Calculated properties

Within HSE06 on r2SCAN geometries, the recoil ejection of H from the surface of H/Ge(100)-(2×1) (two H per dimer, one on each atom) (PKA: outermost H, H-Ge bonds to the surface: 1, polar angle 25° from the outward normal, random unblocked azimuth, 1.28 nm² cell, 0 K) (remark: the same calculation in r2SCAN missed its lab check on differences between elements' cohesive energies) is found to have a vertical dissociation energy for removing a neutral hydrogen atom at fixed geometry of 3.14 eV.
The vacancy–lanthanum complex (V$_\text{O}$–La$_\text{Hf}$) in ordered Hf$_{0.5}$Zr$_{0.5}$O$_2$ in #7 (polar orthorhombic phase, Hf and Zr in alternate (001) planes, charge 0, spin 1/2, on the O site with 2 Hf and 1 Zr at a mean 2.11 Å, about C1 symmetry, nucleus: O with 2 Hf at 2.12 to 2.24 Å and 2 Zr at 2.15 to 2.20 Å, 2.2 Å from the atom with the most spin) was studied in HSE, where its p-projected spin magnetization within the atom's PAW sphere equals 0.005 electrons.